Simulation summary

| Formula | Space group | System | Theory | Remark | Result |
|---|---|---|---|---|---|
| WSi2 | I4/mmm | C11b structure, in tension along [110], other stresses relaxed | r2SCAN | past the first instability in r2SCAN | true tensile stress (at 27.5% tensile strain) 42.2 GPa |
| orthorhombic scandium phosphide Sc₃P₂ | Pnma, orthorhombic | structure optimized with r2SCAN, axes chosen so that c > a > b | PBEsol + Boltzmann transport with a constant mean free path | not checked against measurements | transverse orbital magnetoresistance Δρ/ρ (averaged over three axes, with field times mean free path at 100 T nm) 1.7 %; transverse orbital magnetoresistance Δρ/ρ (averaged over three axes, with field times mean free path at 1000 T nm) 51 %; longitudinal orbital magnetoresistance Δρ/ρ (averaged over three axes, with field times mean free path at 100 T nm) 0.60 %; longitudinal orbital magnetoresistance Δρ/ρ (averaged over three axes, with field times mean free path at 1000 T nm) 15 % |
| rhombohedral LaAlO3 | R-3c | vacancy of O next to interstitial H, charge +1, C2 symmetry, atom: the defect's H, with 2 Al and 2 La as neighbours | r2SCAN | the H fills the vacancy | on-site force constant (stiffest axis, with all other atoms held) 4.90 eV/Å²; on-site force constant (middle axis, with all other atoms held) 3.63 eV/Å²; on-site force constant (softest axis, with all other atoms held) 3.27 eV/Å²; harmonic zero-point energy with H less that with D 55 meV |
| amorphous In-Ga mixed oxide with a molar In-to-Ga ratio of 1:1 | - | In atom (bonded to 5 O; 3.84 Å from the defect) at an O vacancy (charge 0; the missing O was bonded to 1 In and 3 Ga; nearest metals In at 1.5 Å, Ga at 1.6 Å, Ga at 2.7 Å, Ga at 2.7 Å and Ga at 3.1 Å) | LAK on r2SCAN geometries | such values missed their lab check, which had only other elements; a learned potential made the glass; includes a lasting rearrangement of the glass | quadrupole coupling C_Q of ¹¹⁵In -123 MHz |